Task: estimate the r2SCAN meta-GGA result for Pt1 S8 Sn2 Zr1 (space group No. 12).
Answer: effective mass of electrons 0.42 m₀

Task: estimate the PBE+D2 result for Co3 Ni3 Pd2 (space group No. 6) ((001) biaxial strain, ε = +2%).
Answer: N(E) within ~0.2 eV of EF 1.287 states/eV per atom, spin polarization ratio near the Fermi energy -75.61 % and maximum atom-resolved spin moment 1.956 μ_B

Task: estimate the PET-OMat-S (machine-learned potential) result for Co2 Fe2 Ni1 Pt1 (space group No. 38) ((010) biaxial strain, ε = +1.2%).
Answer: mean atomic volume 12.2 Å3/atom

Task: estimate the rev-vdW-DF2 result for S2 Sn1 Zn1 (space group No. 74).
Answer: enthalpy of formation -0.39 eV per atom

Task: estimate the GGA-PBE result for Bi1 Na6 Sb1 (space group No. 187) (+1% axial strain in the [1-100] direction).
Answer: mean atomic volume 30.9 Å3/atom

Q: What does PET-MAD-S 1.6 (machine-learned potential) give for TaNbCN (space group P3m1) (-3.6% biaxial strain in the (10-10) plane) (remark: without LO-TO splitting)?
A: The top zone-centre optical mode is 688 1/cm.

Task: estimate the PBE+D3(BJ) result for ordered In0.25Ga0.75Se (space group No. 156) (+1.2% axial strain in the [11-20] direction).
Answer: mean atomic volume 25.7 Å3/atom

Q: What does GGA-PBEsol give for ordered CuIn0.5Al0.5O2 (space group No. 12) (remark: doubtful)?
A: The harmonic average of the effective mass of holes over crystal directions is 2.958 m₀.

Task: estimate the DFT-LDA result for Bi1 Cu1 N2 (space group No. 122).
Answer: mass density 8.896 g cm⁻³, mean nearest-neighbour (NN) spacing 2.036 Å, lattice parameter a 4.728 Å and lattice constant c 10.04 Å

Task: estimate the DFT-LDA result for Sr2ZrHfO6 (space group P4/mbm).
Answer: effective mass of electrons 0.65 m₀

Q: What does rev-vdW-DF2 give for B1 In1 N2 (space group No. 155) (at 12 GPa)?
A: The lattice parameter a is 5.060 Å, the lattice constant c is 17.96 Å, the mass density is 5.768 g cm⁻³, the mean nearest-neighbour (NN) spacing is 1.609 Å, the minimum distance from N to its nearest neighbors is 1.403 Å and the longest center-to-vertex distance in the N coordination polyhedron is 1.528 Å.

Task: estimate the GGA-PBEsol result for VTaO4 (space group I-4m2) (-2% biaxial strain in the (110) plane).
Answer: calculated bandgap 0.00 eV

Task: estimate the PW91+U result for rutile-type cobalt fluoride ((001) biaxial strain, ε = +1.6%).
Answer: net magnetization 1.00 μB/atom

Q: What does DFT-LDA give for Cs2AgSbCl6 double perovskite (space group Fm-3m) (-1% biaxial strain in the (110) plane) (remark: doubtful)?
A: The effective mass of electrons is 0.34 m₀.

Task: estimate the GGA-PBEsol result for pyrochlore Ir2Pb2O7 ((111) biaxial strain, ε = +1%).
Answer: calculated bandgap 0.15 eV

Task: estimate the GGA-PBEsol result for NbMo2 (space group P-3m1).
Answer: mean atomic volume 16.0 Å3/atom